Relaxed structures from a DFT study of Sc on Al's site in Al8SbAs7 (F-43m)

They can include metastable forms and reference structures, such as a clean host or a free molecule. Learned potentials proposed many of the starting structures, and made any amorphous part.

A periodic cell (Al31As28Sb4Sc, charge -1, net moment 1 μB), relaxed in DD-RSH-CAM:
64
Lattice="0 11.485 0 -11.485 0 0 0 0 11.485" pbc="T T T"
As -5.733 0.025 0.001
As -2.856 2.863 0.01
As -11.458 5.749 0.002
As -8.62 8.627 0.01
Al -4.296 1.445 1.43
Al -1.428 4.311 1.426
Al -10.038 7.187 1.43
Al -7.172 10.055 1.426
Al -9.979 1.503 1.484
Al -7.231 4.252 1.481
Al -4.235 7.248 1.484
Al -1.495 9.987 1.49
As -2.856 0.034 2.844
As -5.729 2.869 2.847
As -8.613 5.754 2.847
As -11.449 8.626 2.844
As -8.604 0.002 2.856
As -11.481 2.879 2.856
As -2.859 5.744 2.853
As -5.738 8.624 2.853
Al -7.233 1.5 4.231
Al -9.982 4.25 4.231
Al -1.466 7.256 4.201
Al -4.226 10.017 4.201
Al -1.427 1.443 4.295
Al -4.3 4.292 4.273
Al -7.191 7.182 4.273
Al -10.04 10.055 4.295
As -2.787 8.696 5.649
As -11.469 0.014 5.728
Sb -5.735 -0.001 5.729
As -8.623 2.86 5.725
As -2.863 2.875 5.718
Sb -11.483 5.748 5.729
As -5.81 5.673 5.657
As -8.607 8.62 5.718
Al -10.045 1.438 7.162
Al -4.237 1.502 7.228
Al -1.465 4.212 7.237
Al -7.2 4.283 7.158
Al -9.98 7.246 7.228
Sc -4.298 7.184 7.186
Al -7.271 10.018 7.237
Al -1.417 10.065 7.163
As -8.622 0.038 8.608
As -2.86 0.002 8.598
As -11.445 2.861 8.608
As -5.738 2.882 8.596
As -8.601 5.744 8.596
As -11.48 8.623 8.598
As -2.771 5.674 8.681
As -5.809 8.711 8.681
Al -7.169 1.448 10.038
Al -1.492 1.505 9.973
Al -4.223 4.219 9.996
Al -10.035 4.314 10.038
Al -7.264 7.26 9.996
Al -9.978 9.991 9.973
Al -1.407 7.182 10.057
Al -4.301 10.076 10.057
Sb -11.479 0.003 11.472
As -8.603 2.879 11.463
Sb -5.731 5.752 11.46
As -2.862 8.62 11.46

A periodic cell (Al31As28Sb4Sc, charge -2), relaxed in DD-RSH-CAM:
64
Lattice="0 11.485 0 -11.485 0 0 0 0 11.485" pbc="T T T"
As -5.736 0.021 0.011
As -2.86 2.861 0.018
As -11.463 5.748 0.011
As -8.623 8.623 0.018
Al -4.296 1.45 1.445
Al -1.44 4.299 1.441
Al -10.034 7.188 1.445
Al -7.185 10.043 1.441
Al -9.981 1.503 1.498
Al -7.244 4.24 1.496
Al -4.234 7.25 1.499
Al -1.512 9.972 1.51
As -2.862 0.038 2.852
As -5.731 2.868 2.858
As -0.003 2.874 2.862
As -2.865 5.738 2.86
As -8.616 5.752 2.858
As -11.446 8.622 2.852
As -5.746 8.619 2.86
As -8.609 11.48 2.862
Al -7.246 1.501 4.231
Al -9.983 4.238 4.231
Al -1.476 7.258 4.197
Al -4.226 10.008 4.197
Al -1.439 1.443 4.3
Al -4.302 4.285 4.282
Al -7.199 7.182 4.282
Al -10.041 10.045 4.3
As -2.787 8.696 5.643
As -11.479 0.005 5.74
As -8.632 2.852 5.728
As -2.869 2.87 5.723
As -5.817 5.667 5.677
Sb -0.006 5.742 5.737
As -8.614 8.615 5.723
Sb -5.742 11.478 5.737
Al -10.049 1.435 7.175
Al -4.236 1.504 7.244
Al -7.216 4.268 7.175
Al -9.98 7.248 7.244
Sc -4.291 7.193 7.191
Al -1.438 10.046 7.182
Al -1.479 4.198 7.256
Al -7.285 10.005 7.256
As -8.628 0.039 8.618
As -11.445 2.856 8.618
As -5.745 2.877 8.602
As -8.607 5.739 8.602
As -0.002 8.617 8.606
As -2.866 11.482 8.606
As -2.778 5.674 8.688
As -5.81 8.706 8.689
Al -7.179 1.448 10.044
Al -1.507 1.508 9.974
Al -4.221 4.207 9.994
Al -10.036 4.304 10.044
Al -7.277 7.263 9.994
Al -9.976 9.977 9.974
Al -1.424 7.182 10.057
Al -4.302 10.06 10.057
As -8.61 2.874 11.468
Sb -5.737 5.747 11.467
As -2.869 8.615 11.465
Sb -0.004 11.48 11.48
